HSE06 (VASP) run on O₂/Os(0001) with 3/8 ML coadsorbed oxygen (beside the pair) finished: barrier to O₂ dissociation = 0.33 eV, dissociative ΔE_ads of O₂ = -2.96 eV
PET-MAD (a learned potential) run on O₂ on an O-precovered Cu monolayer on Pt(111) (3/4 ML O) finished: barrier to O₂ dissociation = 0.00 eV, dissociative ΔE_ads of O₂ = -1.28 eV
PET-MAD (a learned potential) run on O₂ on the (111) face of nickel with 3/8 of a monolayer of O adatoms at sites away from the pair finished: barrier to O₂ dissociation = 0.00 eV, dissociative ΔE_ads of O₂ = -4.06 eV
r2SCAN (our DFT code) run on O₂ on 1 ML Zn/Os(0001) (clean surface, -4% strain) finished: barrier to O₂ dissociation = 0.096 eV, dissociative ΔE_ads of O₂ = -3.91 eV, work function of the surface before the arrival of O₂ = 4.55 eV
HSE06 (VASP) run on O2 on Be(0001), with oxygen at 1/2 ML finished: barrier to O₂ dissociation = 0.00 eV, dissociative ΔE_ads of O₂ = -12.2 eV, work function of the surface before the arrival of O₂ = 3.52 eV
PET-MAD (a learned potential) run on O2 on a monolayer of Zn on Ru(0001), with oxygen at 1/4 ML finished: barrier to O₂ dissociation = 0.00 eV, dissociative ΔE_ads of O₂ = -5.04 eV
HSE06 (VASP) run on O₂ on the (111) face of iridium with 3/8 of a monolayer of O adatoms at sites away from the pair finished: barrier to O₂ dissociation = 0.00 eV, dissociative ΔE_ads of O₂ = -1.86 eV, work function of the surface before the arrival of O₂ = 6.25 eV
r2SCAN (VASP) run on O₂ on Re(0001) subjected to +2% strain in the presence of 3/4 ML of O adatoms finished: barrier to O₂ dissociation = 0.03 eV, dissociative ΔE_ads of O₂ = -6.93 eV, work function of the surface before the arrival of O₂ = 6.14 eV